Within rev-vdW-DF2, the reaction Al(CH3)2* + RhF6* → Al(CH3)2F* + RhF5* on Al/Rh-terminated RhAl(110) (remark: this method missed its lab check; only an estimate, as no saddle converged; the top lies below the separated reactants or products) is found to have a transition-state energy relative to the separately adsorbed reactants of -1.52 eV.